reaction Rh(EtCp)(chd)* + O* → Rh(chd)* + cyclo[C(CH2CH3)(O)CHCHCHCH]* on Rh(211), chd: 1,3-cyclohexadiene / harmonic transition-state theory on rev-vdW-DF2 (remark: this method missed its lab check on barriers; a much lower path may exist; only an estimate, as no saddle converged) / lg(k_f/s⁻¹) at 200 °C, site-normalised, unit coverages -14.4 / lg(k_f/s⁻¹) at 300 °C, site-normalised, unit coverages -9.5 / lg(k_f/s⁻¹) at 400 °C, site-normalised, unit coverages -6.0 / log10(k_rev/s⁻¹) at 300 °C, per site at unit coverages -13.7
amorphous Ga-Zn oxide (Ga:Zn = 1:1), Zn atom (neighbours O at 1.86, 1.92 and 1.97 Å; nearest metal Zn at 2.84 Å; 1.97 Å from the defect) at an O vacancy (charge +1; the missing O was bonded to 1 Ga and 3 Zn; nearest metals Zn at 1.9 Å, Zn at 2.0 Å, Zn at 2.1 Å, Ga at 2.1 Å and Ga at 3.2 Å) / HSE06 on r2SCAN geometries (remark: a learned potential made the glass; this form is never the stable one in HSE06) / s-channel spin population in the atom's projector augmented-wave sphere 0.011 electrons / p-projected spin density integrated over the atomic PAW sphere 0.018 electrons / d contribution to the atomic spin moment inside the PAW sphere 0.010 electrons
gas-phase dissociative ionization e⁻ + Se(NMe2)(OH) → Se(OH)⁺ + NMe2 + 2 e⁻ / PBE0-D3(BJ)//ωB97X-D3(BJ) (remark: not checked against measurements) / thermochemical threshold E_th(0 K) 11.27 eV
SiHI3(ads) → SiI3(ads) + H(ads) on Si-terminated tetragonal MoSi2(112) / rev-vdW-DF2 (remark: further bonds break past the saddle) / silicon-hydrogen distance in the activated complex (bond being broken) 1.64 Å / absolute value of the transition-state imaginary frequency, frozen slab 191 cm^-1 / Bader charge on the adsorbate in the transition state (net) -0.22 e / ZPE difference between transition state and initial state -0.10 eV
initially bare Cu(111), after adding 9.1 Cl per nm², one impact of a neutral 25 eV Ar atom, incident along the normal, aimed at a point 0.1 Å from the middle of the widest gap between the top atoms, on a line that passes 0.09 Å from Cu 0.5 Å below the top and 1.39 Å from Cu 2.5 Å below the top, slab at 0 K, depths below the host's highest atom, negative above it / r2SCAN molecular dynamics (remark: one trajectory, not a mean) / projectile nearest-neighbour distance after 46.6 fs 2.83 Å / projectile nearest-neighbour distance after 62.5 fs 3.08 Å / projectile nearest-neighbour distance after 79.1 fs 3.20 Å / projectile nearest-neighbour distance after 95.2 fs 3.47 Å / projectile nearest-neighbour distance after 111.1 fs 3.82 Å
a-InGaZnO4 (cooling rate 270 K/ps), O atom (neighbours Zn at 1.91 Å (which has 4 O), Ga at 1.97 Å (5 O), In at 2.10 Å (5 O); 3.74 Å from the defect) at an O vacancy holding one H (charge -1; as H on metal; the missing O was bonded to 2 In and 2 Ga; nearest metals Ga at 2.1 Å, In at 2.4 Å, Ga at 2.4 Å, In at 2.8 Å and In at 3.2 Å) / HSE06 on r2SCAN geometries (remark: such values missed their lab check; a learned potential made the glass; it may ionize in a larger cell; metals trap two of the electrons, and in HSE06 such forms are almost never as stable as charge +1; includes a lasting rearrangement of the glass) / ¹⁷O NMR quadrupolar coupling parameter C_Q 3.97 MHz / EFG asymmetry parameter η 0.10
aqueous cleavage of the Si-Si bond of Si(OH)3-SiH2BH3⁻ (a cluster model of boron-doped silicon) by HF, 3 extra explicit H2O, [etchant] = 1 M, associative pathway / LC-ωPBE-D3(BJ)/SMD//B3LYP-D4 (remark: this method missed its lab check; the change with temperature is unreliable) / decadic logarithm of the Eyring–Polanyi rate per bond in s⁻¹ at 80 °C with etchant at 1 mol dm⁻³ -16.9
amorphous Si3N4 surface with 4.3 NH2 and 4.3 NH groups per nm², C atom (bonded to 2 H, C and Ga; one of 3 alike) of intact adsorbed GaEt3, at a coverage of 0.86/nm² / PBEsol ΔSCF on r2SCAN+rVV10 geometries (remark: not checked against measurements; one small patch, and a learned potential made the glass; the surface is metastable, as it has a lower form) / core-level C 1s binding-energy shift (relative to C bonded to 2 H, C and Ga in gaseous GaEt3) -2.18 eV